Calculated properties

crystal & symmetry & system & method & remark & result & observed \\
\hline
MgZrN2 & Pnma & - & PBEsol & - & calculated energy band gap 1.34 eV & - \\
MgCd2Zn2Te5 & Imm2 & - & DD-RSH-CAM & - & calculated direct gap E_g,dir 2.340 eV & - \\
Ti2WIn & P4/mmm & - & HSE06 & - & wavenumber of the lowest-lying optical phonon at the Brillouin zone centre (negative if imaginary) 121.4 cm-1 & - \\
PtGe2 & Fm-3m & - & LDA & - & formation energy per atom -0.35 eV per atom & - \\
BaAuSnGe2 & I4mm & - & r2SCAN & - & calculated energy band gap 0.00 eV & - \\
ordered Sc0.5Al0.5N & I4_1/amd & pressure: 4 GPa & PBEsol & - & volume strain ε_V -1.698 % & - \\
BaAu2In & R-3m & - & PBEsol & - & elastic modulus C13 33.62 GPa; elastic modulus C33 58.34 GPa; elastic modulus C44 16.59 GPa; unscreened plasma energy averaged over polarisation directions 5.365 eV; intraband plasma frequency ω_p (E ∥ ab) 6.162 eV; product of resistivity and electron mean free path, averaged over directions 14.37 10⁻¹⁶ Ω m² & - \\
Ga2Al2BAs5 & R3m & (10-10) biaxial strain, ε_∥ = +1.5%, ε_⊥ = 0 & r2SCAN & without LO-TO splitting & top zone-centre optical mode 621 cm-1 & - \\
CoCu5 & P4/mmm & +2.25% uniaxial strain along [001], other dimensions held & MEAM (force field) & without LO-TO splitting & top zone-centre optical mode 206 cm-1 & - \\
MgCd2Zn2O5 & Imm2 & - & r2SCAN & - & m_e* 0.19 m0 & - \\
roquesite (CuInS2) & - & +1% (001) biaxial strain & HSE06 & - & calculated direct gap E_g,dir 1.247 eV; total energy per atom referenced to zero strain 0.939 meV/atom; average in-plane stress (tensile positive) 0.693 GPa & unstrained CuInS2 (chalcopyrite, I-42d): band gap = 1.55 eV (direct) \\
Co5IrNi3 & P31m & - & r2SCAN & without LO-TO splitting & top zone-centre optical mode 278 cm-1 & - \\
Na2AsH & I4mm & - & PBEsol & doubtful & low-frequency dielectric constant 9.1 & - \\
Zn7Se2Te5 & R3m & - & r2SCAN & - & hole effective mass (harmonic mean over directions) 0.280 m0 & - \\
CaYSe2 & P4/mmm & - & LDA & - & volume 23.1 Å^3/atom & - \\
La2NiGa3 & Pmm2 & - & HSE06 & - & wavenumber of the lowest-lying optical phonon at the Brillouin zone centre (negative if imaginary) 57.74 cm-1 & - \\
AlGa3P3Sb & P3m1 & - & HSE06 & - & calculated direct gap E_g,dir 0.490 eV; hole effective mass (harmonic mean over directions) 0.210 m0 & - \\
ordered Sr0.5Ca0.5Cl2 & P4/nmm & superlattice, 2/2 stacking & LDA & - & mean high-frequency relative permittivity 3.169; direction-averaged n(0) 1.780; Δn (n_e − n_o) 0.002 & - \\
Sc6CoO12 & R-3 & - & r2SCAN & without LO-TO splitting & top zone-centre optical mode 682 cm-1 & - \\
Ru2Ga3 & I4/mmm & +1.5% axial strain in the [100] direction & r²SCAN+D3(BJ)-ATM+SOC & - & near-Fermi-level density of states (DOS, window half-width ≈ 0.2 eV) 0.342 states/eV per atom; total energy per atom referenced to zero strain 2.217 meV/atom; σ_uniaxial (tensile > 0) 3.424 GPa & - \\
TiMoSi & Ima2 & - & r²SCAN+D3(BJ)+SOC & - & formation energy per atom -0.62 eV per atom & - \\
Sn5GeSi3C & Cm & -1.5% (001) biaxial strain & HSE12 & - & near-Fermi-level density of states (DOS, window half-width ≈ 0.2 eV) 0.015 states/eV per atom; total energy per atom referenced to zero strain 4.798 meV/atom; average in-plane stress (tensile positive) -2.102 GPa & - \\
zinc-blende ZnSe & F-43m & at 0.5 GPa & PBEsol & - & Δn (n_e − n_o) 0.000 & - \\
Zr2PdZn & P4/mmm & - & LDA & - & formation energy per atom -0.47 eV per atom & - \\
CuAlSnTe4 & I-4 & - & MACE-MPA-0 (machine-learned potential) & - & volume 32.2 Å^3/atom & - \\
CsRbH2Po2 & Amm2 & - & HSE06 & - & calculated energy band gap 0.00 eV & - \\
NbMo6 & R-3m & - & LDA (VWN) & - & near-Fermi-level density of states (DOS, window half-width ≈ 0.2 eV) 0.532 states/eV per atom & - \\
LaFeCo2 & R-3m & - & r2SCAN & without LO-TO splitting & top zone-centre optical mode 283 cm-1 & - \\
ZrS2 & P6_3mc & -4.5% (0001) biaxial strain & HSE06+D3 & - & calculated energy band gap 1.28 eV & unstrained ZrS2 (phase not stated): band gap = 1.68 eV (indirect) \\
GeBiTe3 & R-3 & +4.5% uniaxial strain along [1-100] & LDA & without LO-TO splitting & top zone-centre optical mode 285 cm-1 & - \\
BaNi2Si2N & I4/mmm & - & PBEsol & - & formation energy per atom -0.77 eV per atom & - \\
LaMo2Si2C & P4/mmm & - & LDA & - & near-Fermi-level density of states (DOS, window half-width ≈ 0.2 eV) 0.485 states/eV per atom & - \\